Simulation summary

A two-dimensional structure of cobalt(II) bromide was studied in PBE+U, where its IP equals 6.77 eV. A two-dimensional structure of ZnGeCl6 was studied in r2SCAN, where its IP equals 8.04 eV. A two-dimensional structure of tin diselenide was studied in SCAN, where its IP equals 6.33 eV. Within r2SCAN, a two-dimensional structure of H2CdO2 (biaxial strain ε∥ = -1%) is found to have an IP of 4.62 eV. A two-dimensional structure of thallium bromide (biaxial strain ε∥ = +3.2%) was studied in r2SCAN, where its IP equals 5.96 eV. A two-dimensional structure of InTeI (uniaxial Δa/a0 = +1.5%, with a the shortest lattice vector) was studied in RPBE, where its IP equals 6.04 eV. Within r2SCAN, a two-dimensional structure of Bi4Se3Te3 (remark: doubtful) is found to have an IP of 5.65 eV. A two-dimensional structure of BiSbSTe2 was studied in LAK (remark: doubtful), where its IP equals 6.09 eV. A two-dimensional structure of SnSSe was studied in HSE06 (remark: doubtful), where its IP equals 6.83 eV. Within PBE, a two-dimensional structure of SnPt2SSe5 (-0.5% in-plane uniaxial strain perpendicular to the shortest lattice vector) (remark: doubtful) is found to have an IP of 5.58 eV. Within HSE06, a two-dimensional structure of lithium tetrachloroaluminate is found to have an IP of 8.61 eV. Within HSEsol, a two-dimensional structure of Sn2Pt2S4Te3Se (remark: doubtful: the step to a band edge, which was taken from another method's bands, may not hold here) is found to have an IP of 4.99 eV. Within PBEsol, a sheet of CdPbO2 (remark: doubtful) is found to have an IP of 3.97 eV. Within PBEsol, a two-dimensional structure of indium monosulfide (-1.5% in-plane uniaxial strain perpendicular to the shortest lattice vector) is found to have an IP of 6.39 eV. Within vdW-DF-cx, a two-dimensional structure of PbFI is found to have an IP of 6.51 eV. Within PBE+D2, a two-dimensional structure of GST124 (remark: doubtful) is found to have an IP of 4.56 eV.